formula & symmetry & system & theory & remark & result & observed \\
\hline
Sc₆Ru₄FeCo & P4/mmm, #123 & - & HSE06 & - & D(E) averaged from about 0.4 eV below to about 0.4 eV above E_F 0.416 states/eV per atom; spin polarisation near the Fermi level -14.16 %; maximum local spin moment 3.070 μ_B & - \\
tetragonal beta-Bi₂O₃ & - & uniaxial [110] strain of +1%, laterally clamped & r2SCAN & - & calculated smallest valence-to-conduction band gap at the same k-point 2.041 eV & unstrained Bi2O3 (β, tetragonal, P-421c): band gap = 2.58 eV \\
MgCuGaTe₃ & Cm, #8 & - & r2SCAN & - & volume per atom 29.5 Å³ per atom & - \\
Sc₃GaO & C2/c, #15 & - & PBEsol & - & volume per atom 17.4 Å³ per atom & - \\
BaCa2Cu2Ga2 & R-3m & - & PBEsol & - & ΔH_f -0.25 eV per atom & - \\
WTe₂ & P6̄m2, #187 & - & rev-vdW-DF2 & - & volume per atom 26.0 Å³ per atom & - \\
ZrMnPt2 & Pmmm & -1% biaxial strain in the (001) plane & PBEsol & not the ground state & lattice constant a 3.955 Å; cell length b 3.923 Å; c 3.933 Å; crystallographic density D_x 14.59 g/cc; average nearest-neighbor distance ⟨d_NN⟩ 2.778 Å; min. Zr–1NN distance 2.778 Å & - \\
h-ZrRuP & - & under biaxial strain of -0.5% in the (112̄0) plane & PBEsol & - & strain-induced change in total energy 0.905 meV per atom; half-trace of the in-plane stress tensor (compression negative) -1.971 GPa & - \\
Li4H16PN3C4O12 & P1 & - & r²SCAN+rVV10 & - & calculated energy gap 5.77 eV & - \\
Ta₂NiSi₃ & Fmmm, #69 & - & vdW-DF2 & - & D(E) averaged from about 0.4 eV below to about 0.4 eV above E_F 0.540 states/eV per atom & - \\
Hf2CAs & P63/mmc & - & PBEsol & - & volume per atom 15.5 Å³ per atom & - \\
Li6Cu2In & Immm & - & r2SCAN & - & ΔH_f -0.08 eV per atom & - \\
La₄PTe₂S & P2/m, #10 & - & PBEsol & - & Debye temperature from elastic wave velocities 263.2 K & - \\
2H-WS2 & P63/mmc & +2.4% shear strain between [1-100] and [0001] & MACE-MPA-0+D3(BJ) (machine-learned potential) & - & strain-induced change in total energy 0.505 meV per atom; shear stress component 0.390 GPa & - \\
MnFe₂Ga & P4/mmm, #123 & - & PBEsol & not the ground state & volume per atom 11.8 Å³ per atom & - \\
FeSbSe & P2₁/c, #14 & under biaxial strain of -2.4% in the (001) plane & r2SCAN & - & lattice constant a 6.053 Å; cell length b 5.950 Å; c 6.238 Å; crystallographic density D_x 8.217 g/cc; average nearest-neighbor distance ⟨d_NN⟩ 2.355 Å; min. Fe–1NN distance 2.288 Å & unstrained FeSbSe (arsenopyrite type, P21/c): density = 7.65 g/cm³ (298 K, X-ray density) \\